We ran MACE-MPA-0 (machine-learned potential) on Cd substituting for Mg in MgScIrPt (P4mm) (1 in 8) and found that its substitution energy is 1.13 eV.
We ran r2SCAN on I_Cl in Ba2AuO2Cl (R-3m) (sublattice concentration 1/7) and found that its substitution energy is 1.22 eV.